Computed values

## β-Si3N4(0001) with 6.0 NH2 and 6.0 NH per nm², reaction N-H* + Ta(NtBu)(NEt2)3 → N-Ta(NtBu)(NEt2)2* + HNEt2 (first ligand exchange), 1.50 nm² cell
ωB97M-V//r2SCAN+rVV10 results
remark: r2SCAN+rVV10 missed its lab check on barriers
energy barrier measured from the adsorbed state: 1.43 eV
E_TS relative to separated reactants: 0.31 eV
reverse activation energy from the adsorbed products: 0.71 eV

## underdense amorphous InGaZnO4 of density 5.53 g/cm³, Zn atom (bonded to 4 O; 3.31 Å from the defect) at an O vacancy holding one H (charge +1; as H on metal; the missing O was bonded to 3 In and 1 Ga; nearest metals Ga at 1.9 Å, In at 2.2 Å, In at 2.4 Å, In at 2.6 Å and Zn at 3.3 Å)
LAK on r2SCAN geometries results
remark: such values missed their lab check; a learned potential made the glass; includes a lasting rearrangement of the glass
⁶⁷Zn quadrupolar coupling constant C_Q: -26.3 MHz

## o-HfO2 (Pca21) with 12.5 cation % Al filled layer by layer into adjacent cation planes stacked along [001] and compensating vacancies at 3.12% of the O positions, Hf28Al4O62 periodic cell, no epitaxial constraint, relaxed lattice
r2SCAN+rVV10 results
remark: not checked against measurements
orientationally averaged ε_∞: 4.50

## decomposition of surface-bound CH2NH to surface-bound CH2N and hydrogen adatom on Ru(10-11)
rev-vdW-DF2 results
remark: this method missed its lab check
reaction barrier measured from the adsorbed reactant: 1.12 eV
transition-state level on the energy profile, with the gas-phase reactant as zero: -1.32 eV

## pristine p(2×2)-reconstructed Si(100) with buckled dimers, O atom (bonded to H and C) of intact adsorbed HCOOH, θ = 0.85 nm⁻²
r2SCAN ΔSCF on r2SCAN+rVV10 geometries results
remark: not checked against measurements; at best metastable, as a reacted form is lower
O 1s CLS vs. gaseous HCOOH (O site bonded to H and C): -3.62 eV
initial-state part of the O 1s shift (relative to O bonded to H and C in gaseous HCOOH): -1.06 eV
final-state (screening) part of the O 1s shift (relative to O bonded to H and C in gaseous HCOOH): -2.56 eV

## the gas-phase dissociative ionization e⁻ + SiHEt → SiH⁺ + C2H5 + 2 e⁻
B2GP-PLYP-D3(BJ)//ωB97X-D3(BJ) results
remark: not checked against measurements
thermochemical threshold at 0 K: 10.69 eV

## diamond-cubic Ge (Fd-3m) with 3.12% of its atoms replaced by C (1.4×10²¹ cm⁻³), periodic dopants in the neutral charge state, undoped r2SCAN lattice vectors, spin-orbit effects omitted, bottom of the conduction band taken at L
HSE06 on r2SCAN geometries results
remark: not checked against measurements
number of free carriers each dopant contributes to the host bands: 0.00

## α-cristobalite SiO2(101) with 4.9 single silanols per nm², band of the O-H stretch of OH bonded to Hf and Si (one mode per cell) at the reacting site after the step O-H* + Hf(OMe)4 → O-Hf(OMe)3* + MeOH, 1.6 nm² cell
DFT (PBEsol) results
remark: the product may have lower forms
mean bond length ⟨r⟩ of the stretching bonds: 0.986 angstrom

## amorphous Ga2O3, O atom (bonded to 3 Ga at 1.91 to 2.01 Å), defect-free, quenched sample 3
HSE06 on r2SCAN geometries results
remark: such values missed their lab check; a learned potential made the glass
nuclear quadrupole coupling constant C_Q of ¹⁷O: 5.22 MHz

## As in place of Si at the Σ = 5 (310) symmetric tilt grain boundary (tilt axis [001]) in fluorite CoSi2, one impurity atom per 0.89 nm²
DFT (r2SCAN) results
remark: not checked against measurements
lowest segregation energy, referenced to a substitutional site in bulk CoSi2 (negative values favour segregation): -0.73 eV

## amorphous HfO2 with 6.7 OH per nm², reaction [CH3S]* + HfCp(NMe2)3 → NMe2* + [CH3S]Hf(C5H5)(NMe2)2 (HfCp(NMe2)3 = (cyclopentadienyl)tris(dimethylamido)hafnium) at a full inhibitor layer of methanethiol (bound by MeSH + OH* → CH3S* + H2O; 3.3 per nm²), less one molecule per cell,, 1.19 nm² cell
optB88-vdW//r2SCAN+rVV10 results
remark: not checked against measurements; one patch of a glass that a learned potential made
E_TS relative to the separated reactants: -0.26 eV
reaction barrier from the adsorbed state: 1.19 eV
reaction energy from the separated reactants to the adsorbed products: -1.05 eV
reaction energy between isolated reactants and isolated products: 0.19 eV

## Cu [Fm-3m], unsupported 3.92-nm-thick nanosheet with (111) faces, made, 19-atomic-layer film with current flowing along [1-21] at 300 K
PBEsol on rescaled r2SCAN geometries results
remark: not checked against measurements
ballistic-limit G/W: 55.0 G₀/nm
ballistic conductance per unit area: 1.09 ×10¹⁵ S/m²
ratio of ballistic conductance per cross-sectional area to that of the bulk: 0.959
σ/σ_bulk in the constant relaxation time approximation with τ = τ_bulk: 0.931